First-principles data

r2SCAN meta-GGA run on SnMgBi2O6 (P21/c) finished: volume = 12.8 Å³/atom
r2SCAN meta-GGA run on Mo6V3Ta2 (C2/m) finished: volume = 15.4 Å³/atom
r2SCAN meta-GGA run on Al4ScSr (F-43m) finished: volume = 20.6 Å³/atom
r2SCAN+U run on NbUPbO6 (P-31c) finished: volume = 15.7 Å³/atom
r2SCAN+rVV10 run on PaRb12O7 (R-3) finished: volume = 36.6 Å³/atom
r2SCAN meta-GGA run on Ni9Fe2Ti (P4/mmm) finished: volume = 11.1 Å³/atom
r2SCAN+U+rVV10 run on Cr2K3Cl7 (I4/mmm) finished: volume = 25.2 Å³/atom
r2SCAN meta-GGA run on GaLi3Rb2O4 (Ibam) finished: volume = 13.5 Å³/atom
r2SCAN meta-GGA run on Ir3Ca2Si5 (C2/c) finished: volume = 16.5 Å³/atom
r2SCAN meta-GGA run on Sr3LaAl3TaO12 (Amm2) finished: volume = 11.5 Å³/atom
r2SCAN meta-GGA run on RuNbTi (Cmcm) finished: volume = 15.7 Å³/atom
r2SCAN meta-GGA run on CaAsF10B (Pnma) finished: volume = 12.4 Å³/atom
r2SCAN meta-GGA run on GaZn7Y2 (P-4m2) finished: volume = 17.7 Å³/atom
r2SCAN+rVV10 run on Sr2K2CsCl7 (C2/m) finished: volume = 35.1 Å³/atom
r2SCAN meta-GGA run on Fe2B3 (P63/mmc) finished: volume = 7.7 Å³/atom
r2SCAN meta-GGA run on Co3TmP2 (Pmmn) finished: volume = 12.7 Å³/atom